Computed values

Cu2Au2Zn (C2/m); DFT (r2SCAN); interband ε2 (3 eV): 8.5; interband ε2 (5 eV): 4.7
C17H10BrNO3 (P-1); r2SCAN + spin-orbit coupling; r2SCAN gap with the coupling: 2.37 eV
K3Ac3NpO8 (R-3m); DFT (r2SCAN); nearest neighbours (Np–O): 2.27 Å; nearest neighbours (Ac–O): 2.51 Å; nearest neighbours (K–O): 2.89 Å
Cs3BSe3O12 (P21/c); DFT (r2SCAN); volume: 19 Å³ per atom